DFT results

- Ca4InSi3 (calcium indium silicide) (Pmm2): r2SCAN meta-GGA Im ε_inter at ħω = 3 eV 14, Im ε_inter at ħω = 5 eV 6.7
- Zr3Ti2Zn3 (Immm): r2SCAN meta-GGA Im ε_inter at ħω = 0.5 eV 42, Im ε_inter at ħω = 0.75 eV 42, Im ε_inter at ħω = 1 eV 38, Im ε_inter at ħω = 1.25 eV 33, Im ε_inter at ħω = 1.5 eV 27, Im ε_inter at ħω = 2 eV 22
- Zn2Ga2Al3 (C2/m): r2SCAN meta-GGA Im ε_inter at ħω = 3 eV 7.3, Im ε_inter at ħω = 5 eV 1.3
- Nb-Ru-Ga compound NbRu6Ga5 (Cmmm): r2SCAN meta-GGA Im ε_inter at ħω = 3 eV 20, Im ε_inter at ħω = 5 eV 9.3
- Zr-Ag-In-Sn compound ZrAgInSn (Pmmm): r2SCAN meta-GGA Im ε_inter at ħω = 0.5 eV 35, Im ε_inter at ħω = 0.75 eV 24, Im ε_inter at ħω = 1 eV 17, Im ε_inter at ħω = 1.25 eV 15, Im ε_inter at ħω = 1.5 eV 19, Im ε_inter at ħω = 2 eV 25
- V-W-Al compound V2W3Al (C2/m): r2SCAN meta-GGA Im ε_inter at ħω = 3 eV 23, Im ε_inter at ħω = 5 eV 14
- Sc-Rh-Zn compound Sc2Rh3Zn2 (C2/m): r2SCAN meta-GGA Im ε_inter at ħω = 3 eV 11, Im ε_inter at ħω = 5 eV 9.9
- Mg-Rh-Pt compound Mg5RhPt4 (P4/mmm): r2SCAN meta-GGA Im ε_inter at ħω = 3 eV 8.3, Im ε_inter at ħω = 5 eV 5.0
- Y6GaTe5 (C2/m): r²SCAN+rVV10 Im ε_inter at ħω = 0.5 eV 14, Im ε_inter at ħω = 0.75 eV 7.5, Im ε_inter at ħω = 1 eV 4.0, Im ε_inter at ħω = 1.25 eV 4.5, Im ε_inter at ħω = 1.5 eV 8.1, Im ε_inter at ħω = 2 eV 7.0
- MnNiZn (Imm2): r2SCAN meta-GGA Im ε_inter at ħω = 3 eV 16, Im ε_inter at ħω = 5 eV 6.7
- La-Ni-Al compound LaNiAl5 (P4/mmm): r2SCAN meta-GGA Im ε_inter at ħω = 0.5 eV 22, Im ε_inter at ħω = 0.75 eV 24, Im ε_inter at ħω = 1 eV 28, Im ε_inter at ħω = 1.25 eV 26, Im ε_inter at ħω = 1.5 eV 20, Im ε_inter at ħω = 2 eV 22
- TiCuGeSi (P4/nmm): r2SCAN meta-GGA Im ε_inter at ħω = 3 eV 16, Im ε_inter at ħω = 5 eV 13
- La-Ag-Al compound La5AgAl4 (P4/mmm): r2SCAN meta-GGA Im ε_inter at ħω = 3 eV 10, Im ε_inter at ħω = 5 eV 4.2
- Ir-Cu-Zn-Ga compound IrCuZnGa (F-43m): r2SCAN meta-GGA Im ε_inter at ħω = 0.5 eV 40, Im ε_inter at ħω = 0.75 eV 39, Im ε_inter at ħω = 1 eV 23, Im ε_inter at ħω = 1.25 eV 11, Im ε_inter at ħω = 1.5 eV 5.8, Im ε_inter at ħω = 2 eV 7.8
- V4AlC3 MAX phase (P63/mmc): r2SCAN meta-GGA Im ε_inter at ħω = 3 eV 17, Im ε_inter at ħω = 5 eV 14
- Nb-Cu-Sn compound Nb2CuSn (P4/mmm): r2SCAN meta-GGA Im ε_inter at ħω = 0.5 eV 82, Im ε_inter at ħω = 0.75 eV 41, Im ε_inter at ħω = 1 eV 27, Im ε_inter at ħω = 1.25 eV 23, Im ε_inter at ħω = 1.5 eV 21, Im ε_inter at ħω = 2 eV 16
- Zr4AgC3 (zirconium silver carbide) (P63/mmc): r2SCAN meta-GGA Im ε_inter at ħω = 0.5 eV 50, Im ε_inter at ħω = 0.75 eV 37, Im ε_inter at ħω = 1 eV 36, Im ε_inter at ħω = 1.25 eV 31, Im ε_inter at ħω = 1.5 eV 19, Im ε_inter at ħω = 2 eV 14
- Pd2Cu2AgAu2 (C2/m): r2SCAN meta-GGA Im ε_inter at ħω = 3 eV 9.4, Im ε_inter at ħω = 5 eV 4.8
- Cu6GaSi (copper gallium silicide) (Pmm2): r2SCAN meta-GGA Im ε_inter at ħω = 3 eV 15, Im ε_inter at ħω = 5 eV 7.2
- Mg3Pd2Sn (Cmmm): r2SCAN meta-GGA Im ε_inter at ħω = 3 eV 12, Im ε_inter at ħω = 5 eV 5.4
- Ti-Fe-Co compound Ti5FeCo4 (P4/mmm): r2SCAN meta-GGA Im ε_inter at ħω = 3 eV 27, Im ε_inter at ħω = 5 eV 9.6
- LaSnSb2 (lanthanum tin antimonide) (C2221): r²SCAN+rVV10 Im ε_inter at ħω = 0.5 eV 65, Im ε_inter at ħω = 0.75 eV 29, Im ε_inter at ħω = 1 eV 18, Im ε_inter at ħω = 1.25 eV 18, Im ε_inter at ħω = 1.5 eV 22, Im ε_inter at ħω = 2 eV 24
- Sr-Pt-Bi compound SrPt2Bi2 (P21/m): r²SCAN+rVV10 Im ε_inter at ħω = 3 eV 12, Im ε_inter at ħω = 5 eV 7.5
- Ca2MgPd3Ge4 (calcium magnesium palladium germanide) (P-4m2): r2SCAN meta-GGA Im ε_inter at ħω = 3 eV 5.3, Im ε_inter at ħω = 5 eV 6.3
- La3YRu8P8 (lanthanum yttrium ruthenium phosphide) (P4/mmm): r2SCAN meta-GGA Im ε_inter at ħω = 0.5 eV 32, Im ε_inter at ħω = 0.75 eV 18, Im ε_inter at ħω = 1 eV 17, Im ε_inter at ħω = 1.25 eV 12, Im ε_inter at ħω = 1.5 eV 14, Im ε_inter at ħω = 2 eV 13
- Hf-Pd-Al compound Hf4Pd15Al (P4/mmm): r2SCAN meta-GGA Im ε_inter at ħω = 3 eV 22, Im ε_inter at ħω = 5 eV 8.1
- Sr-Mg-Zn compound Sr4Mg3Zn (P4/mmm): r2SCAN meta-GGA Im ε_inter at ħω = 3 eV 5.2, Im ε_inter at ħω = 5 eV 1.9
- YGeBi (Cmcm): r²SCAN+rVV10 Im ε_inter at ħω = 3 eV 16, Im ε_inter at ħω = 5 eV 7.7
- Hf-Cu-Sn compound Hf3Cu4Sn2 (P-62m): r2SCAN meta-GGA Im ε_inter at ħω = 0.5 eV 40, Im ε_inter at ħω = 0.75 eV 29, Im ε_inter at ħω = 1 eV 24, Im ε_inter at ħω = 1.25 eV 24, Im ε_inter at ħω = 1.5 eV 24, Im ε_inter at ħω = 2 eV 24
- YCdZn (P-62m): r2SCAN meta-GGA Im ε_inter at ħω = 0.5 eV 46, Im ε_inter at ħω = 0.75 eV 27, Im ε_inter at ħω = 1 eV 24, Im ε_inter at ħω = 1.25 eV 25, Im ε_inter at ħω = 1.5 eV 23, Im ε_inter at ħω = 2 eV 23
- Ti3NiC (titanium nickel carbide) (Cmcm): r2SCAN meta-GGA Im ε_inter at ħω = 3 eV 15, Im ε_inter at ħω = 5 eV 10
- BaGeF (R-3m): r2SCAN meta-GGA Im ε_inter at ħω = 0.5 eV 0.60, Im ε_inter at ħω = 0.75 eV 0.55, Im ε_inter at ħω = 1 eV 2.2, Im ε_inter at ħω = 1.25 eV 4.9, Im ε_inter at ħω = 1.5 eV 4.6, Im ε_inter at ħω = 2 eV 8.0